At the r²SCAN+U level, K2UCl5 (#62) shows a centroid of the occupied Cl 3p PDOS (E_VBM = 0) of -3.95 eV.
At the r²SCAN+rVV10 level, Ba2CaAl2Sb4 (#12) shows a centroid of the occupied Sb 5p PDOS (E_VBM = 0) of -2.24 eV.
At the r²SCAN+rVV10 level, CsNa2SbBr6 (#146) shows a centroid of the occupied Br 4p PDOS (E_VBM = 0) of -1.56 eV.
According to r²SCAN+rVV10, Cs2LiGdCl6 (Fm-3m) has a centroid of the occupied Cl 3p PDOS (E_VBM = 0) of -1.06 eV.
According to r²SCAN+rVV10, AgIn5Te4Se4 (#111) has a centroid of the occupied Te 5s PDOS (E_VBM = 0) of -10.96 eV, a tellurium 5p occupation number per atom of 4.4, a centroid of the occupied Te 5p PDOS (E_VBM = 0) of -2.38 eV, a selenium 4p occupation number per atom of 4.5 and a centroid of the occupied Se 4p PDOS (E_VBM = 0) of -3.34 eV.
At the r²SCAN+rVV10 level, Sr5In2As6 (#55) shows a centroid of the occupied As 4p PDOS (E_VBM = 0) of -2.03 eV.
At the r²SCAN+rVV10 level, CsAgCeCl6 (#163) shows a centroid of the occupied Ce 4f PDOS (E_VBM = 0) of -1.65 eV, a chlorine 3p occupation number per atom of 5.4 and a centroid of the occupied Cl 3p PDOS (E_VBM = 0) of -2.26 eV.
At the r²SCAN+U+rVV10 level, RbTlNiBr6 (#149) shows a centroid of the occupied Ni 3d PDOS (E_VBM = 0) of -3.21 eV, a bromine 4p occupation number per atom of 5.4 and a centroid of the occupied Br 4p PDOS (E_VBM = 0) of -1.34 eV.